First-principles data

Formula	Symmetry	System	Method	Remark	Result
orthorhombic RbCsS2	Imm2	Se at the S position (Se_S), x_Se = 12.5%	HSE	-	cell length a 5.154 Å; lattice constant b 7.232 Å; lattice constant c 8.926 Å; average distance from the dopant atom to the nearest neighboring atom 2.252 Å; ΔV_atom/V_atom 1.750 %
tetragonal CuNiTe	P4/nmm	(0 0 1) surface, 5.8 Å thick	r2SCAN+rVV10	-	work function Φ 4.5 eV
Nb5Si3	Fmmm	Bi substituting for Nb (4-fold site), 1 in 20	mBEEF	doubtful: it includes the strain energy of another functional's geometry	ΔE_sub 5.6 eV
ilmenite TiNiO3	-	Sc at the Ni position (Sc_Ni), x_Sc = 12.5%	HSE	not the ground state	net μ_spin per cell 13 Bohr magnetons; maximum local spin moment 1.732 Bohr magnetons
Rb2K2OBr2	I4/mmm	(001) surface, 8.6 Å film	HISS	doubtful: it includes the strain energy of another functional's geometry	specific surface energy 0.1 J m-2
TiCoAl	Cmcm	(001) surface, 10.0 Å film	r²SCAN	-	work function Φ 4.1 eV
ringwoodite (Mg2SiO4)	-	Zn at the Si position (Zn_Si), 1 of 8 replaced	LDA+U	-	net μ_spin per cell 2 Bohr magnetons; maximum local spin moment 0.269 Bohr magnetons
tetragonal InY5Se4	I4/m	(1 0 0) surface, 9.2 Å thick	HSE	-	N(E) within ~0.2 eV of EF 0.335 states/eV per atom